Computed values

| compound | symmetry | system | method | remark | static εr |
|---|---|---|---|---|---|
| Be1 S1 Se5 Zn5 | Pm | at p = 1 GPa | r2SCAN | - | 9.0 |
| SnNb2O6 | C2/c | - | r2SCAN | - | 105.9 |
| NaCuC2 | P4/mmm | +1% uniaxial strain along [100], other dimensions held | PBEsol | doubtful | 7.0 |
| F6 In1 Na2 Tl1 | R3 | +4.5% [0001]/[11-20] shear strain | r2SCAN | - | 7.8 |
| F1 Na2 Sb1 Sr1 | P4/mmm | - | PBEsol | doubtful | 25.0 |
| wurtz-stannite copper zinc silicon sulfide | - | at p = 5 GPa | r2SCAN | - | 8.5 |
| Ag1 B1 S1 Se1 | I212121 | - | PBEsol | - | 11.0 |
| ordered AgAl0.5Ga0.5S2 | I-4 | - | r2SCAN+D3(BJ)-ATM | - | 8.2 |
| Ca2 O3 Sr1 | P-3m1 | - | PBEsol | - | 16.9 |
| boron sulfide | Cmc21 | - | PBEsol | - | 8.6 |
| O8 Sn3 Sr2 | C2/m | - | r2SCAN | - | 8.8 |
| BaBO3 | P1 | - | PBEsol | - | 8.7 |